Computed values

Within r2SCAN meta-GGA, Ga₂AlP₃ (P3m1, No. 156) is found to have an average volume per atom of 20.4 Å³/atom.
Within DFT-LDA, ZrSi5N8 (I-4) (-1.5% biaxial strain in the (001) plane) is found to have an average volume per atom of 10.2 Å³/atom.
ordered Sc₀.₅In₀.₅N (P4/mmm, No. 123) was studied in r2SCAN meta-GGA, where its average volume per atom equals 12.1 Å³/atom.
Within r²SCAN+D3(BJ), TaPtSe₄ (P2/m, No. 10) is found to have an average volume per atom of 22.7 Å³/atom.